Nb2CuGe (space group P4/mmm) by HSEsol -> frequency of the lowest Γ-point optical mode (negative values denote imaginary frequencies) 136.6 cm⁻¹